Simulation summary

[HSE06 on r2SCAN+rVV10 geometries] perovskite cell of 8 SrTiO3 units with co-substitution of 4 Sr by Y and 4 Ti by Al, one quasi-random cell, stress-free (remark: not checked against measurements): formation energy relative to 0.5 perovskite SrTiO3 + 0.5 perovskite YAlO3 = 233.4 meV per formula unit